Compound; System; Method; Remark; Result
Si(100)-(2×1), with one H on each dimer atom; "reaction Si-H* + Cu(hfac)(vtms) → Si-Cu(vtms)* + Hhfac (ligand exchange on a hydrogen-ended surface; vtms = vinyltrimethylsilane), 1.18 nm² cell"; r2SCAN+rVV10; not checked against measurements; "adsorption energy before reaction (negative if bound) -0.81 eV; reaction energy (from the separated reactants to the separated products) 0.81 eV; reaction energy (from the separated reactants to the separated products, at the best site found) 0.73 eV; reaction energy (from the separated reactants to the adsorbed products, before desorption) 0.06 eV; desorption energy of the gaseous product 0.75 eV"
baddeleyite-type HfO2; (Si_{Hf}–W_{Hf}) defect complex, ground-state configuration in each charge state; hybrid DFT (HSE06); "its two charges lie on unlike sites or axes; not checked against measurements"; "transition level above valence band (+1/0) 3.86 eV; pressure coefficient of the transition level's height above the valence band (+1/0) 12 meV/GPa; pressure coefficient of the transition level's depth below the conduction band (+1/0) -11 meV/GPa"